DFT results

HgNa₄F₇ (No. 8) was studied in r²SCAN, where its μ_0M equals 0.071 T and its spin polarisation at the Fermi level equals -100 %. AlCu₂GeTe₄ (No. 121) was studied in r2SCAN+rVV10, where its product of resistivity and electron mean free path along the least favourable axis equals 168 ×10⁻¹⁶ Ω m². Within r²SCAN, BiLiO₃ (No. 56) is found to have a bulk modulus B_0 of 99 GPa. Within r2SCAN+U, V₂LiRb₃F₉ (No. 12) is found to have a net magnetic moment μ of 0.00 μB per atom. Within r²SCAN, PrRhGe (Pnma) is found to have a ħω_p of 3.34 eV, an RMS Fermi velocity of 3.52 ×10⁵ m/s, a product of resistivity and mean free path of 17.1 ×10⁻¹⁶ Ω m², a minimum plasma frequency of 3.02 eV, an ω_p,max of 3.66 eV and a ρ × λ (best axis) of 14.3 ×10⁻¹⁶ Ω m². KBrF₄ (No. 140) was studied in r²SCAN, where its number of 3p electrons per potassium atom in filled states equals 6.0, its normalized first moment of the occupied K 3p projected density of states about the VBM equals -10.37 eV, its number of 4p electrons per bromine atom in filled states equals 3.3, its normalized first moment of the occupied Br 4p projected density of states about the VBM equals -3.79 eV, its number of 2p electrons per fluorine atom in filled states equals 5.5 and its normalized first moment of the occupied F 2p projected density of states about the VBM equals -2.86 eV. PtLa₆As₂Se₃ (No. 12) was studied in r2SCAN+rVV10, where its lanthanum 5d density of states at the Fermi energy per eV per lanthanum atom equals 0.80, its lanthanum 4f density of states at the Fermi energy per eV per lanthanum atom equals 0.091, its platinum 5d density of states at the Fermi energy per eV per platinum atom equals 0.093, its arsenic 4s density of states at the Fermi energy per eV per arsenic atom equals 0.001, its arsenic 4p density of states at the Fermi energy per eV per arsenic atom equals 0.076 and its selenium 4p density of states at the Fermi energy per eV per selenium atom equals 0.066. In₄AuBa (No. 63) was studied in r²SCAN, where its bulk modulus B_0 equals 48 GPa. Within r²SCAN, ZrRh4Sn6 (I-42m) is found to have a lightness in the CIE L*a*b* color space of 76, a redness (a*) of -2, a b* of -1 and a colour coordinate C* (CIELAB) of 2. CoTa (No. 62) was studied in r²SCAN (remark: With all its spins parallel, the crystal lies 27 meV per spin above this order in r2SCAN, which is far less than in the model. So its spins don't follow the model, and none of these values can be relied on), where its average spin moment m_s per Co site including the moments it induces equals 0.62 μB. Within r2SCAN+U+rVV10, TiICl₂ (No. 2) is found to have a cell volume per atom of 29.4 Å3/atom. Within r2SCAN + SOC, In₅Mn₂Hf₄ (No. 10) is found to have a magnetocrystalline anisotropy coefficient of 0.11 MJ/m³, a magnetic anisotropy energy (MAE) of 0.075 meV per magnetic atom, a magnetic anisotropy field H_K of 1.2 T, a κ (magnetic hardness) of 1.59, an upper bound on (BH)_max of 11 kJ/m³ and a μ₀M_spin of 0.23 T. Within r²SCAN, Ru₂NbHf (No. 51) is found to have a ħω_p of 4.17 eV, an RMS Fermi velocity of 3.90 ×10⁵ m/s, a product of resistivity and mean free path of 12.5 ×10⁻¹⁶ Ω m², a minimum plasma frequency of 2.56 eV, an ω_p,max of 4.84 eV and a ρ × λ (best axis) of 9.05 ×10⁻¹⁶ Ω m². Within HSE06, Ca₃Cr₃P₄O₁₆ (No. 2) is found to have a theoretical min. direct gap of 4.62 eV. Within r²SCAN, PtSr₂Ge₂ (No. 12) is found to have a ⟨q_Bader⟩(Sr) of 1.38 e, a ⟨q_Bader⟩(Pt) of -1.30 e and a ⟨q_Bader⟩(Ge) of -0.73 e. MoWTa₃ (No. 12) was studied in r²SCAN, where its electronic DOS at the Fermi energy equals 0.76 per eV per atom. Within r2SCAN+rVV10, RhRbCs₂Cl₆ (No. 225) is found to have a mean atoms-in-molecules (AIM) basin volume for Cs of 40.2 Å³, a mean atoms-in-molecules (AIM) basin volume for Rb of 24.5 Å³, a mean atoms-in-molecules (AIM) basin volume for Rh of 13.0 Å³ and a mean atoms-in-molecules (AIM) basin volume for Cl of 31.6 Å³. SmCo2Ge2 (I4/mmm) was studied in r²SCAN, where its C_abs/V of a small sphere in water (400–700 nm) equals 17 μm²/μm³ and its C_abs/V of a small sphere in water (700–1350 nm) equals 8.1 μm²/μm³. SnRhNiLaAs (No. 129) was studied in r²SCAN, where its ⟨ε_2^inter⟩ (800–2500 nm) equals 34. Ba4InReO8 (Cmmm) was studied in r2SCAN shifted to the HSE06 gap, where its theoretical absorption onset relative to the band gap equals 0.14 eV, its absorption threshold for vertical transitions at α = 10 μm⁻¹ equals 2.92 eV, its α_dir(589 nm) equals 0.00 per μm and its maximum theoretical PV efficiency for a 0.5-micrometer-thick absorber (direct absorption only) equals 8.3 %. Within r2SCAN+rVV10, LiUPuS4 (Imma) is found to have a ΔH_f of -1.80 eV per atom. Co₂CrV (No. 123) was studied in r²SCAN, where its cell volume per atom equals 11.8 Å3/atom. Within r2SCAN+U, WMnCoO₆ (No. 163) is found to have a ΔH_f of -1.86 eV per atom. Co₄LaCaSi₂ (No. 187) was studied in r²SCAN (remark: metallic, and in good metals electrons carry most of the heat), where its ratio of bulk modulus to shear modulus equals 2.40, its longitudinal speed of sound equals 5.18 km s⁻¹, its transverse sound velocity equals 2.68 km s⁻¹, its average speed of sound equals 3.00 km s⁻¹, its Debye temp. equals 339 K and its amorphous limit of the lattice thermal conductivity equals 0.84 W/m·K.